Calculated properties

SrCu₂GeSe₄ [No. 40] was studied in r2SCAN+rVV10, where its shear modulus equals 26 GPa and its elastic modulus (E) equals 67 GPa.